First-principles data

Calculations on trigonal BaRhV2O8 (No. 147) with r2SCAN shifted to the HSE06 gap yield a long-wavelength index of refraction of 2.33, an optical permittivity ε_opt of 5.44, a refractive index n (λ = 589 nm) of 2.32, a zero-frequency electronic birefringence Δn(0) of 0.075, a Δn at 589 nm of 0.300 and a direct absorption onset at α = 1 μm⁻¹ of 1.56 eV.

With r2SCAN shifted to the HSE06 gap, we obtain for rhombohedral Na2CaHf3O8 (No. 160) a long-wavelength index of refraction of 1.84, an optical permittivity ε_opt of 3.37, a refractive index n (λ = 589 nm) of 1.86, a zero-frequency electronic birefringence Δn(0) of 0.112, a Δn at 589 nm of 0.120 and an Abbe no. of 42.